Task: estimate the r2SCAN result for intermetallic Ba₃Pt₂In in #14.
Answer: formation energy -0.75 eV/atom

Task: estimate the r2SCAN+rVV10 result for C₃₅H₃₀BrFN₄O₄ in #1.
Answer: formation energy -0.13 eV/atom

Task: estimate the r2SCAN result for intermetallic Sc₂CoSn₂ in #12.
Answer: formation energy -0.50 eV/atom

Q: What does r2SCAN give for intermetallic Ca₅Ni in #62?
A: The formation energy is -0.01 eV/atom.

Q: What does r2SCAN give for BaScCo₄P₄ (barium scandium cobalt phosphide) in #123?
A: The formation energy is -0.90 eV/atom.

Task: estimate the r2SCAN result for MgZrPt₂Sb₂ (magnesium zirconium platinum antimonide) in #122.
Answer: formation energy -1.00 eV/atom

Q: What does r2SCAN give for Ba₃Ni₇B₂ (barium nickel boride) in #166?
A: The formation energy is -0.03 eV/atom.

Task: estimate the r2SCAN+U result for TiV(PO₄)₂ in #1.
Answer: formation energy -2.72 eV/atom